Simulation summary

formula  space group  method  formation energy [eV/atom]
CrFe<sub>2</sub>  P-3m1, no. 164  r2SCAN  0.19
MgPdAuSn  F-43m, no. 216  r2SCAN  -0.47